Simulation summary

We ran r2SCAN+rVV10 on Mg2Sb3Sr2 in C2/m (at 300 K) and found that its lattice thermal conductivity within one 100 nm grain (a) is 1.4 W/(m K), its lattice thermal conductivity within one 100 nm grain (b) is 2.0 W/(m K) and its lattice thermal conductivity within one 100 nm grain (c) is 1.5 W/(m K). When Ag2As2BaCa in P-3m1 is calculated with r2SCAN and r2SCAN+rVV10, the static dielectric constant is 35.3. We ran HSE06 hybrid DFT on sillenite Bi25FeO40 in P23 and found that its electronic permittivity is 5.52, its refractive index is 2.35, its birefringence is 0.000, its reflectance below the gap is 0.162 and its electronic polarisability is 155 Å³ per formula unit. When F3OPd2 in Pm is calculated with PBEsol+U (remark: signs depend on the cell's orientation), the piezoelectric strain coefficient (d31) is -2.6 pC/N, the piezoelectric strain coefficient (d32) is 0.2 pC/N, the piezoelectric strain coefficient (d33) is 1.9 pC/N and the piezoelectric strain coefficient (d35) is 1.5 pC/N.